First-principles data

[scalar-relativistic LDA] isolated system of one neutral rhodium atom and one neutral indium atom, most stable electronic state found, E = 0 for the dissociated atoms (remark: not checked against measurements): pair potential V(r) at r = 0.35 Å = 8563.4 eV, pair potential V(r) at r = 0.4 Å = 5880.0 eV, pair potential V(r) at r = 0.45 Å = 4223.5 eV, pair potential V(r) at r = 0.5 Å = 3133.8 eV, pair potential V(r) at r = 0.6 Å = 1786.5 eV, pair potential V(r) at r = 0.7 Å = 1017.4 eV
[scalar-relativistic MP2] isolated system of one neutral arsenic atom and one neutral thallium atom, most stable electronic state found, E = 0 for the dissociated atoms (remark: not checked against measurements; lacks spin-orbit coupling, which matters here): pair potential V(r) at r = 1.1 Å = 138.9 eV, pair potential V(r) at r = 1.2 Å = 87.31 eV, pair potential V(r) at r = 1.3 Å = 55.32 eV, pair potential V(r) at r = 1.4 Å = 35.09 eV, pair potential V(r) at r = 1.5 Å = 22.09 eV, pair potential V(r) at r = 1.6 Å = 13.66 eV
[scalar-relativistic LDA] isolated system of one neutral carbon atom and one neutral phosphorus atom, most stable electronic state found, E = 0 for the dissociated atoms (remark: not checked against measurements): pair potential V(r) at r = 0.3 Å = 965.2 eV, pair potential V(r) at r = 0.35 Å = 668.5 eV, pair potential V(r) at r = 0.4 Å = 473.2 eV, pair potential V(r) at r = 0.45 Å = 342.7 eV, pair potential V(r) at r = 0.5 Å = 253.9 eV, pair potential V(r) at r = 0.6 Å = 148.8 eV
[scalar-relativistic LDA] isolated system of one neutral beryllium atom and one neutral hafnium atom, most stable electronic state found, E = 0 for the dissociated atoms (remark: not checked against measurements; lacks spin-orbit coupling, which matters here): pair potential V(r) at r = 0.7 Å = 153.0 eV, pair potential V(r) at r = 0.8 Å = 92.95 eV, pair potential V(r) at r = 0.9 Å = 56.61 eV, pair potential V(r) at r = 1 Å = 34.48 eV, pair potential V(r) at r = 1.1 Å = 21.11 eV, pair potential V(r) at r = 1.2 Å = 13.08 eV
[scalar-relativistic Hartree-Fock] an isolated pair of neutral He and Ti atoms, lowest electronic state found, relative to the separate atoms (remark: not checked against measurements): pair potential V(r) at r = 0.05 Å = 8935.5 eV, pair potential V(r) at r = 0.07 Å = 5686.7 eV, pair potential V(r) at r = 0.1 Å = 3383.7 eV, pair potential V(r) at r = 0.125 Å = 2395.9 eV, pair potential V(r) at r = 0.15 Å = 1787.0 eV, pair potential V(r) at r = 0.2 Å = 1096.4 eV
[scalar-relativistic MP2] an isolated pair of neutral Br and Bi atoms, lowest electronic state found, relative to the separate atoms (remark: not checked against measurements; lacks spin-orbit coupling, which matters here): pair potential V(r) at r = 1.1 Å = 171.5 eV, pair potential V(r) at r = 1.2 Å = 113.6 eV, pair potential V(r) at r = 1.3 Å = 76.14 eV, pair potential V(r) at r = 1.4 Å = 51.10 eV, pair potential V(r) at r = 1.5 Å = 33.98 eV, pair potential V(r) at r = 1.6 Å = 22.15 eV
[scalar-relativistic r²SCAN] pair of neutral Sr atoms in vacuum, most stable electronic state found, E = 0 for the dissociated atoms (remark: not checked against measurements): pair potential V(r) at r = 1.3 Å = 69.66 eV, pair potential V(r) at r = 1.4 Å = 49.52 eV, pair potential V(r) at r = 1.5 Å = 35.70 eV, pair potential V(r) at r = 1.6 Å = 25.87 eV, pair potential V(r) at r = 1.8 Å = 13.90 eV, pair potential V(r) at r = 2 Å = 7.692 eV
[scalar-relativistic r²SCAN] an isolated pair of neutral Zn and Rh atoms, lowest electronic state found, relative to the separate atoms (remark: not checked against measurements): pair potential V(r) at r = 0.3 Å = 8509.0 eV, pair potential V(r) at r = 0.35 Å = 5712.5 eV, pair potential V(r) at r = 0.4 Å = 3956.4 eV, pair potential V(r) at r = 0.45 Å = 2845.3 eV, pair potential V(r) at r = 0.5 Å = 2074.4 eV, pair potential V(r) at r = 0.6 Å = 1079.9 eV
[scalar-relativistic r²SCAN] isolated system of one neutral arsenic atom and one neutral bismuth atom, most stable electronic state found, E = 0 for the dissociated atoms (remark: not checked against measurements; lacks spin-orbit coupling, which matters here): pair potential V(r) at r = 1.8 Å = 4.465 eV, pair potential V(r) at r = 2 Å = -0.587 eV, pair potential V(r) at r = 2.2 Å = -2.468 eV
[scalar-relativistic CCSD(T)] isolated system of one neutral ruthenium atom and one neutral barium atom, most stable electronic state found, E = 0 for the dissociated atoms (remark: not checked against measurements; less sure, as one determinant describes the pair poorly): pair potential V(r) at r = 0.8 Å = 671.5 eV
[scalar-relativistic CCSD(T)] isolated system of one neutral carbon atom and one neutral manganese atom, most stable electronic state found, E = 0 for the dissociated atoms (remark: not checked against measurements): pair potential V(r) at r = 0.35 Å = 884.2 eV, pair potential V(r) at r = 0.4 Å = 634.8 eV, pair potential V(r) at r = 0.45 Å = 465.8 eV, pair potential V(r) at r = 0.5 Å = 342.6 eV, pair potential V(r) at r = 0.6 Å = 184.0 eV, pair potential V(r) at r = 0.7 Å = 100.3 eV
[scalar-relativistic MP2] isolated system of one neutral strontium atom and one neutral thallium atom, most stable electronic state found, E = 0 for the dissociated atoms (remark: not checked against measurements): pair potential V(r) at r = 1 Å = 275.4 eV
[scalar-relativistic LDA] isolated system of one neutral mercury atom and one neutral lead atom, most stable electronic state found, E = 0 for the dissociated atoms (remark: not checked against measurements; lacks spin-orbit coupling, which matters here): pair potential V(r) at r = 1.2 Å = 173.0 eV, pair potential V(r) at r = 1.3 Å = 113.5 eV, pair potential V(r) at r = 1.4 Å = 73.76 eV, pair potential V(r) at r = 1.5 Å = 47.71 eV, pair potential V(r) at r = 1.6 Å = 30.70 eV, pair potential V(r) at r = 1.8 Å = 12.25 eV
[scalar-relativistic MP2] isolated system of one neutral sulfur atom and one neutral molybdenum atom, most stable electronic state found, E = 0 for the dissociated atoms (remark: not checked against measurements): pair potential V(r) at r = 0.2 Å = 12042.8 eV, pair potential V(r) at r = 0.3 Å = 4839.9 eV, pair potential V(r) at r = 0.35 Å = 3372.7 eV, pair potential V(r) at r = 0.4 Å = 2402.9 eV, pair potential V(r) at r = 0.45 Å = 1710.0 eV, pair potential V(r) at r = 0.5 Å = 1247.0 eV
[scalar-relativistic CCSD(T)] an isolated pair of neutral Ga and Ba atoms, lowest electronic state found, relative to the separate atoms (remark: not checked against measurements): pair potential V(r) at r = 2.6 Å = 0.082 eV
[scalar-relativistic r²SCAN] isolated system of one neutral silicon atom and one neutral xenon atom, most stable electronic state found, E = 0 for the dissociated atoms (remark: not checked against measurements): pair potential V(r) at r = 1.2 Å = 72.74 eV, pair potential V(r) at r = 1.3 Å = 51.54 eV, pair potential V(r) at r = 1.4 Å = 36.17 eV, pair potential V(r) at r = 1.5 Å = 25.13 eV, pair potential V(r) at r = 1.6 Å = 17.31 eV, pair potential V(r) at r = 1.8 Å = 8.006 eV